DFT results

r2SCAN+rVV10 run on Nb2Sb2S7 [Imm2] finished: me*[010] = 0.46 m0, c-axis electron effective mass = 0.76 m0, me*[100] = 2.5 m0